Within HSE06 on r2SCAN geometries, a Zn atom (with a share of the trapped electrons; neighbours O at 1.93, 2.00 and 2.00 Å; nearest metal In at 2.49 Å; 2.43 Å from the defect) at interstitial H (charge -1; as a hydroxyl; nearest metals Zn at 2.4 Å, In at 2.7 Å, In at 2.8 Å, Zn at 2.9 Å and In at 2.9 Å) in amorphous InGaZnO4 of low density (4.75 g/cm³) (remark: such values missed their lab check; a learned potential made the glass; metals trap two of the electrons, and in HSE06 such forms are almost never as stable as charge +1; includes a lasting rearrangement of the glass) is found to have a ⁶⁷Zn quadrupolar coupling constant C_Q of -17.4 MHz and a η (EFG) of 0.37.